the reaction Al(C2H5)3* + NiCl2* → Al(C2H5)3Cl* + NiCl* on Al-terminated Ni2Al3(10-11) was studied in harmonic transition-state theory on RPBE//rev-vdW-DF2 (remark: a reactant or product has no intact minimum; further bonds break past the saddle), where its log10 of the backward rate constant in s⁻¹ (300 °C, per site at unit coverages) equals 2.8. Within ωB97M-V/C-PCM//B3LYP-D4, aqueous-phase rupture of the Si–H bond of SiF3-H by the OH⁻ anion, with the N(CH3)4⁺ cation (3 more waters included explicitly, 1 mol dm⁻³ etchant with its components already associated, proceeds associatively) (remark: this method missed its lab check; the change with temperature is unreliable; another path, with a much lower barrier, may be taken instead) is found to have a log10 of the Eyring rate per bond in s⁻¹ (80 °C, 1 mol/L of preassociated etchant) of -3.8. One O atom captured by the W monovacancy in WN [Pm-3m, #221] was studied in PBEsol on rescaled r²SCAN geometries (remark: not checked against measurements; the lowest interstitial has a host atom off its site, which may take a high barrier to reach; in the undisturbed crystal it would dissolve less, bind to vacancies much more strongly and perhaps move faster), where its log10 of the vacancies per host atom needed to trap half of the O (100 °C) equals -34.4, its log10 of the vacancies per host atom needed to trap half of the O (400 °C) equals -19.3 and its log10 of the vacancies per host atom needed to trap half of the O (800 °C) equals -12.3. An interstitial iron atom in ordered Ga0.875Al0.125As [F-43m, #216] (atomically ordered alloy) was studied in DD-RSH-CAM (remark: a lower state may be missing; spin-orbit coupling matters here, and is left out; less sure for a partly filled d or f shell; this method missed its lab check), where its transition level above valence band (+2/+1) equals 0.75 eV and its transition level below conduction band (+2/+1) equals 0.96 eV. Within PBEsol on HSE06 geometries, a zinc-for-lanthanum substitution in A-La2O3 (net charge +1, S = 1 spin state, roughly Cs-symmetric) (remark: a lower, rearranged state exists) is found to have a net spin on all the La atoms of -0.02 electrons, a net spin on all the O atoms of 2.02 electrons and a net spin on all the Zn atoms of 0.00 electrons. Within PBEsol on HSE06 geometries, a complex of a carbon-for-oxygen substitution and a calcium-for-aluminum substitution in α-Al2O3 [R-3c, #167] (charge 0, spin 1/2, about C1 symmetry, nucleus: Al with 5 O at 1.77 to 2.20 Å and 1 C at 1.94 Å, 1.94 Å from the atom with the most spin) (remark: this charge is never the stable one; the isotropic part lacks core polarization) is found to have an isotropic ²⁷Al hyperfine coupling a of 95.2 MHz and an axial ²⁷Al hyperfine coupling b (A∥ = a + 2b) of 8.99 MHz. A Si atom (bonded to 4 Si at 2.35 to 2.56 Å; 3.5 Å from the defect's centre; 7.6 Å into the Si from the interface) at a Si vacancy (charge 0; 7.7 Å into the Si from the interface) in a stack of SiO2/Si(001) interface at a compressive biaxial strain of 1.5% was studied in HSE06 ΔSCF (remark: atoms' shifts narrowly missed their lab check; one small model of the interface; the frozen core made Si's shifts 12% too large in test molecules), where its core-level Si 2p binding-energy shift (relative to the mean line inside the Si without the defect) equals 0.21 eV. Within RPBE, GB diffusion of Al in the Σ5 (210)[001] symmetric tilt GB of fcc Rh (remark: the same calculation in r2SCAN missed its lab check) is found to have a migration barrier of the pair of substitutional Al and a vacancy on Rh sites (along [001]) of 1.19 eV, a migration barrier of the pair of substitutional Al and a vacancy on Rh sites (along [1-20]) of 1.42 eV, a migration barrier of the Al interstitial or interstitialcy (along [001]) of 1.12 eV and a migration barrier of the Al interstitial or interstitialcy (along [1-20]) of 1.60 eV. the polar o-phase of ZrO2 (Pca2₁) ((101) film, εxx = εyy = -2%, lowest unconstrained switching pathway found, 32 f.u. switched) was studied in HSE06 on r²SCAN+rVV10 geometries, where its calculated band gap (at the transition state) equals 5.54 eV. The reaction Ca-O + NH3 → Ca-NH2 + H-O of one molecule with one Ca-O bond in vitreous CaMgSi2O6 (at one 2.44 Å bond picked as typical, with the attacked Ca bonded to 5 O, and the leaving O to 1 Si, 1 Mg and 2 Ca at angles of 90°, 95° and 123° to the bond, before the molecule comes) was studied in r²SCAN+rVV10 (remark: a learned potential made the glass), where its Bader charge of the attacked Ca equals 1.65 e and its Bader charge of the leaving O equals -1.62 e. Within r²SCAN+rVV10, a chlorine-for-sulfur substitution in ordered GeSe0.25S0.75 [P-1, #2] (alloy with ordered site occupancy, 2i crystallographic site with 3 adjacent germanium atoms, 2.44 Å away on average) is found to have a distance from the Cl atom to its nearest neighbour, Ge (charge +1) of 2.54 Å, a displacement of the Cl atom from the lattice site (charge +1) of 0.09 Å, a distance from the Cl atom to its nearest neighbour, Ge (charge -1) of 2.44 Å and a displacement of the Cl atom from the lattice site (charge -1) of 0.44 Å. Within ωB97X-D3(BJ), gaseous TeCl(NiPr2)⁻ (doublet, anion of: chloro(diisopropylamido)tellurium) is found to have a Hirshfeld charge on the Te atom of -0.03 e, a Hirshfeld charge on the Cl atom of -0.66 e, a Hirshfeld charge on the diisopropylamido ligand of -0.31 e, a Hirshfeld spin population on the Te atom of 0.71, a Hirshfeld spin population on the Cl atom of 0.03 and a Hirshfeld spin population on the diisopropylamido ligand of 0.25.